Computed values

Na2BaHgF8 (space group P2/m) was studied in r²SCAN, where its effective mass of electrons equals 32.00 m₀.

RaTcF6 (space group R-3m) was studied in r²SCAN, where its effective mass of electrons equals 40.00 m₀.

CmHBr2 (space group P63/mmc) was studied in r²SCAN+rVV10, where its effective mass of electrons equals 21.00 m₀.

Within r²SCAN, LiPaNpO6 (space group P-31c) is found to have an effective mass of electrons of 26.00 m₀.

YSc3O6 (space group Ia-3) was studied in r²SCAN, where its effective mass of electrons equals 1.10 m₀.

Ba6Bi2Al12O27 (space group R3) was studied in r²SCAN, where its effective mass of electrons equals 2.00 m₀.

Within r²SCAN+rVV10, Rb2SrPbCl6 (space group P21/c) is found to have an effective mass of electrons of 1.30 m₀.

SnVF4 (space group C2/c) was studied in r²SCAN+U, where its effective mass of electrons equals 1.10 m₀.

Within r²SCAN+U, La4FeGa3O12 (space group P-1) is found to have an effective mass of electrons of 17.00 m₀.

Fr2NaNdBr6 (space group Fm-3m) was studied in r²SCAN+rVV10, where its effective mass of electrons equals 1.70 m₀.

CsSiH5 (space group Imma) was studied in r²SCAN, where its effective mass of electrons equals 0.46 m₀.

Within r²SCAN+rVV10, C12H19NNiSi (space group P-1) is found to have an effective mass of electrons of 11.00 m₀.